{"formula": "hexagonal VS (vanadium monosulfide)", "sg": "No. 194", "xc": "r²SCAN", "valence-band separation Ev1 − Ev2 within the VBM spin channel [eV]": 0.00}
{"formula": "monoclinic Re2PCl13", "sg": "No. 11", "xc": "r²SCAN+rVV10", "valence-band separation Ev1 − Ev2 within the VBM spin channel [eV]": 0.00}